Simulation summary

compound & symmetry & theory & result \\
\hline
Ca₂BiGaO₆ & P2₁/c, monoclinic & DFT-HSE06 & calculated minimum vertical gap between the valence and conduction bands 2.80 eV; calculated band gap with SOC 2.77 eV; calculated SOC-corrected minimum direct gap 2.81 eV \\
C₈H₃Cl₃N₂O₂ & P-1, triclinic & r2SCAN+rVV10 shifted to the HSE06 gap & long-wavelength refractive index 1.88; high-frequency dielectric constant ε_∞ 3.54; refractive index at a wavelength of 589 nm 1.96; birefringence Δn at long wavelengths 0.569; birefringence at 589 nm 0.665; Abbe coefficient 15 \\